Calculations on hcp Ru(10-11) with a flat, clean surface (cut with its top layer 0.34 Å above the next, primitive surface cell) with LAK + Boltzmann transport (remark: the same calculation in r2SCAN missed its lab check) yield a degree of diffuse electron scattering, 1 - p (0 when purely specular) of 0.521, a surface-scattering contribution to the resistivity–thickness product per surface, thick-film limit, averaged over current directions of 4.68 μΩ cm nm, a Δρ·d per surface, thick-film limit, I ∥ [1-210] of 4.00 μΩ cm nm, a Δρ·d per surface, thick-film limit, I ∥ [10-1-2] of 5.36 μΩ cm nm, a diffuse fraction (1 − p) for the unrelaxed atomic positions, 0 for mirror-like reflection of 0.525 and a resistivity increase due to surface scattering times film thickness, per surface, for thick films with specularity set to zero of 8.99 μΩ cm nm.

With a collision-limit estimate on ωB97M-V//PBE0-D3(BJ), we obtain for the gas-phase reaction Y(SH)3 → Y(SH)2 + SH (remark: not checked against measurements) a log₁₀ of the upper-bound high-pressure-limit rate coefficient in s⁻¹ at 200 °C of -26.6, a log₁₀ of the upper-bound high-pressure-limit rate coefficient in s⁻¹ at 300 °C of -18.9 and a log₁₀ of the upper-bound high-pressure-limit rate coefficient in s⁻¹ at 400 °C of -13.5.